Calculated properties

compound & symmetry & case & theory & remark & result \\
\hline
CsK$_{2}$YbP$_{2}$O$_{8}$ & No. 164 & substitutional nitrogen impurity at the oxygen site (site 1 of 2), 1 in 16 & r²SCANh & 4f levels left out; 4f moments left out & calculated widest DOS gap near the Fermi level E$_{F}$ 3.980 eV; calculated ε(lowest unoccupied) − ε(highest occupied) 1.056 eV; total magnetic moment per cell 1 Bohr magnetons; largest local spin magnetic moment μ$_{spin}$ 0.574 Bohr magnetons \\
Sc5TiIn6 & Immm & (001) surface, 19.9 Å film & r2SCAN & doubtful & γ$_{surf}$ 1.04 J/m^2 \\
Pb4MgS5 & I4 & - & HSE06 & - & calculated band gap E$_{g}$ 1.62 eV \\
ScBi$_{3}$S$_{6}$ & No. 148 & - & LDA & - & ΔE$_{f}$ -0.78 eV atom⁻¹ \\